Computed values

## non-crystalline InGaZnO4 formed by cooling at 3 kelvin per picosecond, In atom (bonded to 6 O; 3.28 Å from the defect) at interstitial H (charge -1; as H on metal; nearest metals In at 1.9 Å, Zn at 1.9 Å, Zn at 2.5 Å, In at 3.2 Å and In at 3.3 Å)
r2SCAN meta-GGA results
remark: not checked against measurements; a learned potential made the glass; usually not the lowest form at this charge; includes a lasting rearrangement of the glass; without the cell's charged background, about 0.2 eV higher per unit of positive charge; with the core hole its sign may differ
initial-state In 1s core-level shift (CLS) from the mean In binding energy in the defect-free film: 0.09 eV
initial-state ΔBE(In 1s) vs. the same atom without the defect: -0.05 eV

## amorphous InGaZnO_x (In/Ga/Zn molar ratio 3/1/2), In atom (bonded to 6 O; 3.35 Å from the defect) at interstitial H (charge +1; as a hydroxyl; nearest metals Zn at 2.2 Å, Ga at 2.5 Å, In at 2.6 Å, In at 2.9 Å and In at 2.9 Å)
r2SCAN meta-GGA results
remark: not checked against measurements; a learned potential made the glass; without the cell's charged background, about 0.2 eV higher per unit of positive charge; with the core hole its sign may differ
initial-state In 1s core-level shift (CLS) from the mean In binding energy in the defect-free film: 0.10 eV
initial-state ΔBE(In 1s) vs. the same atom without the defect: 0.04 eV